Q: What does PET-OMat-S (machine-learned potential) give for AgCd2Cu3Se8Sn2 [C2, monoclinic]?
A: The transverse speed of sound in a polycrystal is 1.784 km/s and the elastic Debye temperature is 201.0 K.

Q: What does DFT-r2SCAN give for the CaCuGaLa(110) surface [F-43m, cubic] (12.8 Å film)?
A: The work function is 3.07 eV.

Q: What does DFT-r2SCAN give for Pd_Pt in AlMo5PtRu [Pmm2, orthorhombic] (1 in 4)?
A: The lattice constant a is 4.916 Å, the lattice constant b is 4.946 Å, the lattice constant c is 4.963 Å, the mean distance from the doped site to its 12 nearest neighbours is 2.776 Å and the change in volume per atom is -0.103 %.

Task: estimate the MACE-MPA-0 (machine-learned potential) result for Mg7Sn [I4/mmm, tetragonal].
Answer: formation energy -0.05 eV per atom

Q: What does r²SCAN+SOC give for Au_V (12-fold site) in Se4V5 [I4/m, tetragonal] (1 in 15) (remark: doubtful: it includes the strain energy of another functional's geometry)?
A: The substitution energy is 2.53 eV.

Q: What does DFT-HSE06 give for Ca_Gd in GdP5 [P21/m, monoclinic] (1 in 6)?
A: The calculated gap between filled and empty levels is 0.000 eV.

Measurements on ZnO (phase not stated) find a band gap of 3.4 eV (intrinsic, undoped).
Q: What does DFT-HSE06 give for N_O in B1 zinc monoxide (25% N) (remark: doubtful: the cells may be in different spin or electronic states, so their differences needn't come from the stated change)?
A: The calculated widest gap near the Fermi level is 1.065 eV.

Q: What does DFT-PBEsol give for Mg5Pd [P4/mmm, tetragonal]?
A: The formation energy is -0.24 eV per atom.

Q: What does rVV10 give for Zr_Hf^0 (site 4 of 4) in Hf4S8Te2Zr [P3m1, trigonal] (45-atom cell, from the pure elements)?
A: The formation energy is -0.15 eV.

Q: What does DFT-r2SCAN give for the zinc metasilicate(010) surface [Pnc2, orthorhombic] (14.4 Å film)?
A: The electron affinity is 3.52 eV.

Task: estimate the DFT-PBEsol result for V_Be^0 (site 2 of 2) in BeCdS4Zn2 [Cm, monoclinic] (32-atom cell) (remark: doubtful: the moment doesn't fit the electron count, so bands are partly filled on this k-mesh).
Answer: calculated widest gap near the Fermi level 1.697 eV and calculated gap between filled and empty levels 0.000 eV

Q: What does DFT-r2SCAN give for Pt_Sn^0 in PtRuScSn [I-4m2, tetragonal] (32-atom cell)?
A: The density of states within about 0.4 eV of the Fermi level is 0.364 states/eV per atom.